transition-state theory on r²SCAN+rVV10 (no better than guessing on published processes) run on bare W(110) versus amorphous Si3N4 with 4.3 NH2 and 4.3 NH per nm², initial uptake of tetrakis(dimethylamido)hafnium after the inhibitor acetic acid (100 Pa; a layer with a one-molecule gap in each cell wherever it stays), at 10 Pa precursor (remark: this method missed its lab check on sticking probabilities; first steps on ideal surfaces, not a film's selectivity; one patch of a glass that a learned potential made; the slab has a lower form; this approach missed its lab check on selectivity; uptake on Si3N4 may be too low; uptake on W(110) is rough) finished: log10(R_W(110)/R_Si3N4) for uptake at 150 °C = -19.5, log10(R_W(110)/R_Si3N4) for uptake at 250 °C = -16.2, log10(R_W(110)/R_Si3N4) for uptake at 350 °C = -13.9